| Crystal | Space group | Method | Remark | E_onset (direct absorption, α = 1/μm) [eV] | Computed absorption threshold measured from the band-gap energy [eV] | E_onset (direct absorption, α = 10/μm) [eV] | α_direct at λ = 589 nm [per μm] | Ideal solar cell efficiency for a 0.5 μm thick absorber with direct absorption only [%] |
|---|---|---|---|---|---|---|---|---|
| Ca2(PO4)Br | Pbcm | r2SCAN shifted to the HSE06 gap | - | 6.00 | 0.09 | 7.22 | 0.00 | 0.0 |
| Ba4PtTi2O10 | Cmce | r2SCAN shifted to the HSE06 gap | - | 3.89 | 0.19 | 4.80 | 0.00 | 0.2 |
| Sb6O13 | Imm2 | r2SCAN shifted to the HSE06 gap | - | 4.09 | 0.87 | 4.91 | 0.00 | 0.1 |
| Rb₂Nb₃O₅Cl₇ | C2/c | r2SCAN shifted to the HSE06 gap | - | 3.80 | 0.10 | 4.03 | 0.00 | 0.3 |
| C9H10BrIO | P-1 | r2SCAN+rVV10 shifted to the HSE06 gap | - | 4.06 | 0.45 | 4.40 | 0.00 | 0.3 |
| Na₃WO₃F₃ | R3 | r2SCAN shifted to the HSE06 gap | - | 6.38 | 0.17 | 6.42 | 0.00 | 0.0 |
| Tl2CO3 | C2/m | r2SCAN+rVV10 shifted to the HSE06 gap | - | 4.01 | 0.42 | 4.20 | 0.00 | 0.0 |
| BaPo(BO₃)₂ | R-3 | r2SCAN shifted to the HSE06 gap | - | 4.72 | 0.00 | 4.93 | 0.00 | 0.0 |
| KBi(IO3)3(OH) | P-1 | r2SCAN shifted to the HSE06 gap | - | 4.49 | 0.05 | 4.62 | 0.00 | 0.0 |
| NiS₂O₆ | R3 | r2SCAN+U+rVV10 shifted to the HSE06 gap | - | 5.10 | 0.24 | 6.29 | 0.00 | 0.0 |
| SrCa₂VF₈ | P2/m | r2SCAN+U shifted to the HSE06 gap | - | 5.60 | 2.00 | 9.27 | 0.00 | 0.0 |
| Rb₃HoTm₂S₆ | C2/m | r2SCAN+rVV10 shifted to the HSE06 gap | 4f levels left out | 3.98 | 0.75 | 4.03 | 0.00 | 0.0 |
| BiNbO₄ | I4₁/a | r2SCAN shifted to the HSE06 gap + spin-orbit coupling | - | 3.94 | 0.20 | 3.94 | 0.00 | 0.0 |
| Li₂Ga₃SbO₈ | R-3m | r2SCAN shifted to the HSE06 gap | - | 5.18 | 0.46 | 5.74 | 0.00 | 0.0 |
| CaMgF4 | C2/c | r2SCAN shifted to the HSE06 gap | - | 9.40 | 0.11 | 10.17 | 0.00 | 0.0 |
| KTlReF₆ | P-31c | r2SCAN shifted to the HSE06 gap | - | 4.34 | 0.71 | 6.49 | 0.00 | 0.0 |